Crystal; Method; Remark; Result
one Cu adatom on free-standing monolayer 1T-PtSe2 with one Pt vacancy; rev-vdW-DF2 on r2SCAN+rVV10 geometries; "the same calculation in r2SCAN+rVV10 missed its lab check; may not be converged"; "transition-state energy relative to the isolated atom, for passage through the sheet -1.97 eV; energy change from an adatom on the pristine sheet to the transition state for crossing the sheet -0.24 eV"
single V atom on freestanding pristine monolayer 1H-WSe2; rev-vdW-DF2 on r2SCAN+rVV10 geometries; "the same calculation in r2SCAN+rVV10 missed its lab check; the top is a crossing of two electronic states"; transition-state energy relative to the isolated atom, for passage through the sheet -0.67 eV
Hf adatom on free-standing graphene with a divacancy having 4 edge C atoms substituted by O; RPBE on r2SCAN+rVV10 geometries; the same calculation in r2SCAN+rVV10 missed its lab check; "transition-state energy relative to the isolated atom, for passage through the sheet -3.77 eV; energy change from an adatom on the pristine sheet to the transition state for crossing the sheet -2.88 eV"
lone indium atom on a free-standing one-layer 1H-TaS2 membrane with one missing S atom in the top face; r2SCAN+rVV10 on rev-vdW-DF2 geometries; "this method missed its lab check; noisy, as this method makes the sheet falsely magnetic"; "transition-state energy relative to the isolated atom, for passage through the sheet 1.70 eV; energy change from an adatom on the pristine sheet to the transition state for crossing the sheet 4.74 eV"
Li adatom on a free-standing GaSe monolayer containing a single top-layer Se vacancy; HSE06+rVV10 on r2SCAN+rVV10 geometries; the same calculation in r2SCAN+rVV10 missed its lab check; "transition-state energy relative to the isolated atom, for passage through the sheet -0.99 eV; energy change from an adatom on the pristine sheet to the transition state for crossing the sheet -0.07 eV"
one Ti atom on free-standing graphene with a single C vacancy, at 4% biaxial tension; RPBE on r2SCAN+rVV10 geometries; "the same calculation in r2SCAN+rVV10 missed its lab check; the saddle is unconfirmed"; "transition-state energy relative to the isolated atom, for passage through the sheet -5.47 eV; energy change from an adatom on the pristine sheet to the transition state for crossing the sheet -3.88 eV"
lone Ga atom on a substrate-free pristine 1T-HfS2 single layer; RPBE on r2SCAN+rVV10 geometries; "the same calculation in r2SCAN+rVV10 missed its lab check; may not be converged"; transition-state energy relative to the isolated atom, for passage through the sheet 2.48 eV
one Si atom on unsupported defective graphene (single C vacancy); HSE06-D3(BJ) on r2SCAN+rVV10 geometries; "r2SCAN+rVV10 missed the one such barrier measured; partly strain, at r2SCAN+rVV10's lattice constant"; energy of the penetration transition state with respect to the isolated atom -8.38 eV
lone titanium adatom on suspended monolayer 1H-MoS2 with one oxygen dopant replacing an S atom of the upper face; r2SCAN+rVV10; this method missed its lab check; "transition-state energy relative to the isolated atom, for passage through the sheet -0.71 eV; transition-state energy for passing through the sheet, relative to bulk Ti 4.17 eV; energy change from an adatom on the pristine sheet to the transition state for crossing the sheet 1.73 eV"
lone strontium atom on a free-standing one-layer 1H-TaS2 membrane with one missing S atom in the top face; RPBE on rev-vdW-DF2 geometries; the same calculation in r2SCAN+rVV10 missed its lab check; "transition-state energy relative to the isolated atom, for passage through the sheet 1.96 eV; energy change from an adatom on the pristine sheet to the transition state for crossing the sheet 6.08 eV"
single Zr atom on suspended single-layer 1T-PtSe2 with one V_Se in the top face; r2SCAN+rVV10; "this method missed its lab check; may not be converged"; "transition-state energy relative to the isolated atom, for passage through the sheet -3.91 eV; transition-state energy for passing through the sheet, relative to bulk Zr 2.05 eV; energy change from an adatom on the pristine sheet to the transition state for crossing the sheet -0.31 eV"
one Hf atom on a perfect hexagonal SiO2 bilayer sheet without a substrate; r2SCAN+rVV10; this method missed its lab check; "transition-state energy relative to the isolated atom, for passage through the sheet 0.60 eV; transition-state energy for passing through the sheet, relative to bulk Hf 7.29 eV"
one nitrogen atom on free-standing single-layer hexagonal BN containing a single boron vacancy; HSE06-D3(BJ) on r2SCAN+rVV10 geometries; "r2SCAN+rVV10 missed the one such barrier measured; changing places with one of the sheet's atoms may be far easier; partly strain, at r2SCAN+rVV10's lattice constant"; "energy of the penetration transition state with respect to the isolated atom -8.02 eV; energy relative to ½ N2 (at the transition state for passing through) -3.15 eV; energy relative to an adatom on the pristine sheet (at the transition state for passing through) -7.82 eV"
lone iridium adatom on suspended monolayer 1H-WS2 with one oxygen dopant replacing an S atom of the upper face; rev-vdW-DF2 on r2SCAN+rVV10 geometries; the same calculation in r2SCAN+rVV10 missed its lab check; "transition-state energy relative to the isolated atom, for passage through the sheet 0.53 eV; energy change from an adatom on the pristine sheet to the transition state for crossing the sheet 3.61 eV"
one Pt atom on free-standing pristine monolayer 1H-MoSe2; rev-vdW-DF2 on r2SCAN+rVV10 geometries; "the same calculation in r2SCAN+rVV10 missed its lab check; the top is a crossing of two electronic states"; transition-state energy relative to the isolated atom, for passage through the sheet -0.57 eV
Y single atom on pristine InSe monolayer, free-standing; HSE06+rVV10 on r2SCAN+rVV10 geometries; "the same calculation in r2SCAN+rVV10 missed its lab check; may not be converged"; transition-state energy relative to the isolated atom, for passage through the sheet -2.17 eV
single Nb atom on free-standing graphene with a four-atom hole made by removing one C and the three atoms bonded to it, whose 6 rim atoms each carry one H; HSE06+rVV10 on r2SCAN+rVV10 geometries; the same calculation in r2SCAN+rVV10 missed its lab check; "transition-state energy relative to the isolated atom, for passage through the sheet -2.80 eV; energy change from an adatom on the pristine sheet to the transition state for crossing the sheet -1.60 eV"
single Na atom on free-standing graphene with a V_C monovacancy, 6% biaxial tensile strain; HSE06+rVV10 on r2SCAN+rVV10 geometries; "the same calculation in r2SCAN+rVV10 missed its lab check; the saddle is unconfirmed"; "transition-state energy relative to the isolated atom, for passage through the sheet 0.41 eV; energy change from an adatom on the pristine sheet to the transition state for crossing the sheet 1.77 eV"
one Bi atom on free-standing monolayer 1H-MoSe2 with one Se vacancy in the upper face; r2SCAN+rVV10; "this method missed its lab check; the saddle is unconfirmed"; "transition-state energy relative to the isolated atom, for passage through the sheet 3.84 eV; transition-state energy for passing through the sheet, relative to bulk Bi 6.39 eV; energy change from an adatom on the pristine sheet to the transition state for crossing the sheet 4.17 eV"
one Ni adatom on free-standing monolayer h-BN with a four-atom hole (one N and its three neighbours) whose 6 rim atoms each carry one H; rev-vdW-DF2 on r2SCAN+rVV10 geometries; the same calculation in r2SCAN+rVV10 missed its lab check; "transition-state energy relative to the isolated atom, for passage through the sheet -0.40 eV; energy change from an adatom on the pristine sheet to the transition state for crossing the sheet 0.71 eV"
one Sb atom on a free-standing h-BN monolayer with a four-atom vacancy (one N atom plus its three nearest neighbors removed); rev-vdW-DF2 on r2SCAN+rVV10 geometries; "the same calculation in r2SCAN+rVV10 missed its lab check; the top is a crossing of two electronic states"; "transition-state energy relative to the isolated atom, for passage through the sheet -5.69 eV; energy change from an adatom on the pristine sheet to the transition state for crossing the sheet -5.52 eV"
lone titanium adatom on suspended monolayer 1H-WSe2 with one oxygen dopant replacing an Se atom of the upper face; RPBE on r2SCAN+rVV10 geometries; the same calculation in r2SCAN+rVV10 missed its lab check; "transition-state energy relative to the isolated atom, for passage through the sheet -0.02 eV; energy change from an adatom on the pristine sheet to the transition state for crossing the sheet 1.16 eV"
lone Y atom on a substrate-free pristine 1T-PtSe2 single layer; HSE06+rVV10 on r2SCAN+rVV10 geometries; "the same calculation in r2SCAN+rVV10 missed its lab check; may not be converged"; transition-state energy relative to the isolated atom, for passage through the sheet -3.69 eV
single Y atom on suspended single-layer 1T-HfSe2 with one V_Se in the top face; RPBE on r2SCAN+rVV10 geometries; "the same calculation in r2SCAN+rVV10 missed its lab check; may not be converged"; "transition-state energy relative to the isolated atom, for passage through the sheet -1.68 eV; energy change from an adatom on the pristine sheet to the transition state for crossing the sheet 2.06 eV"